First-principles data

r2SCAN meta-GGA predicts that NaO$_6$ScV$_2$ (space group Pmc2$_1$, #26) has a frequency of the lowest-lying optic mode at the zone centre of -552 cm-1 and a highest zone-centre vibrational wavenumber excluding the longitudinal-optical (LO) shift of 599 cm-1.
r2SCAN meta-GGA gives Cr$_2$Ge$_4$Sc$_2$V (space group Pnma, #62) a frequency of the lowest-lying optic mode at the zone centre of 76 cm-1 and a highest zone-centre vibrational wavenumber excluding the longitudinal-optical (LO) shift of 285 cm-1.
DFT (PBEsol) predicts that B$_2$Co$_2$LaNi$_6$Y (space group P6/mmm, #191) has a frequency of the lowest-lying optic mode at the zone centre of -41 cm-1 and a highest zone-centre vibrational wavenumber excluding the longitudinal-optical (LO) shift of 639 cm-1.
r2SCAN meta-GGA predicts that Co$_6$TaZn (space group Fm$\bar{3}$m, #225) has a frequency of the lowest-lying optic mode at the zone centre of 96 cm-1 and a highest zone-centre vibrational wavenumber excluding the longitudinal-optical (LO) shift of 280 cm-1.
r2SCAN meta-GGA gives HfZn$_3$ (space group Imma, #74) a frequency of the lowest-lying optic mode at the zone centre of -12 cm-1 and a highest zone-centre vibrational wavenumber excluding the longitudinal-optical (LO) shift of 203 cm-1.
r2SCAN+rVV10 predicts that Mg2(CH2O2N)(BO3) (space group Ama2) has a frequency of the lowest-lying optic mode at the zone centre of 30 cm-1 and a wavenumber of the highest vibrational mode at the Brillouin zone center with TO–LO splitting of 3680 cm-1.
r2SCAN meta-GGA gives GeLi$_3$S$_2$ (space group R$\bar{3}$m, #166) a frequency of the lowest-lying optic mode at the zone centre of 29 cm-1 and a highest zone-centre vibrational wavenumber excluding the longitudinal-optical (LO) shift of 468 cm-1.
r2SCAN meta-GGA gives NiPd (space group R$\bar{3}$m, #166) a frequency of the lowest-lying optic mode at the zone centre of 129 cm-1 and a highest zone-centre vibrational wavenumber excluding the longitudinal-optical (LO) shift of 235 cm-1.
r2SCAN meta-GGA predicts that LaYCo2C2 (space group P-4m2) has a frequency of the lowest-lying optic mode at the zone centre of 100 cm-1 and a highest zone-centre vibrational wavenumber excluding the longitudinal-optical (LO) shift of 769 cm-1.
r2SCAN meta-GGA predicts that LuCo2Zn4 (space group I4/mmm) has a frequency of the lowest-lying optic mode at the zone centre of 84 cm-1 and a highest zone-centre vibrational wavenumber excluding the longitudinal-optical (LO) shift of 265 cm-1.
r2SCAN meta-GGA predicts that CoGaNi$_6$ (space group P$\bar{6}$m2, #187) has a frequency of the lowest-lying optic mode at the zone centre of 56 cm-1 and a highest zone-centre vibrational wavenumber excluding the longitudinal-optical (LO) shift of 300 cm-1.
r2SCAN meta-GGA gives Ag5(HF2)2F8 (space group C2/m) a frequency of the lowest-lying optic mode at the zone centre of 25 cm-1.
r2SCAN meta-GGA gives C$_2$CrGaMnNb (space group P$\bar{6}$m2, #187) a frequency of the lowest-lying optic mode at the zone centre of 61 cm-1 and a highest zone-centre vibrational wavenumber excluding the longitudinal-optical (LO) shift of 639 cm-1.